First-principles data

1. BaTe2 [#140]: r2SCAN meta-GGA formation energy per atom -1.43 eV per atom
2. Ta4C3O2 [R-3m]: r²SCAN+rVV10 formation energy per atom -1.37 eV per atom